Computed values

SiHF adsorbed on Ir(211)
functional: rev-vdW-DF2
remark: some starts fell apart, so it may be short-lived
nearest surface Ir distance from adsorbate Si: 2.38 angstrom
adsorbate F–Si bond length: 1.61 angstrom
adsorbate Si–H bond length: 1.49 angstrom